Calculated properties

Calculations on O on N's site with added H near the interface of Al2O3 on GaN(0001) (0.9 Å from the Al2O3/Ga-face GaN(0001) interface (interface 1), on the GaN side) with HSE (remark: one site in one model; not checked against measurements) yield a passivation reaction energy (negative if exothermic) exchanging atoms with H2 molecules (Fermi level at mid-gap of GaN) of -0.01 eV.
Calculations on a missing nitrogen atom with 2 added hydrogen atoms near the Si(001)/Si3N4 interface (a-Si3N4 side of interface 1, d = 3.7 Å) with r²SCAN (remark: one site in one model; the passivant doesn't stay bonded at the defect; not checked against measurements) yield a passivation reaction energy (negative if exothermic) exchanging atoms with H2 molecules (Fermi level at mid-gap of Si) of -0.49 eV.
With HISS, we obtain for the P_Si–H complex near the interface between SiO2 and the polar faces of 4H-SiC (d = 5.8 Å into 4H-SiC, interface 1: SiO2/Si-face 4H-SiC(0001)) (remark: one site in one model; the passivant doesn't stay bonded at the defect; not checked against measurements) a passivation reaction energy (negative if exothermic) exchanging atoms with H2 molecules (Fermi level at mid-gap of 4H-SiC) of 2.33 eV.
With HISS, we obtain for C on Ga's site with added H near the interface of Si3N4 on the polar faces of GaN (3.7 Å into the GaN from interface 1, the Ga face, (0001), of GaN against Si3N4) (remark: one site in one model; the passivant doesn't stay bonded at the defect; not checked against measurements) a passivation reaction energy (negative if exothermic) exchanging atoms with H2 molecules (Fermi level at mid-gap of GaN) of -1.32 eV.